Simulation summary

Compound  Symmetry  Theory  E$_{f}$ [eV/atom]
ordered Ba$_{0.5}$Sr$_{0.5}$Mg$_{2}$  Imm2, orthorhombic  DFT (r2SCAN)  -0.04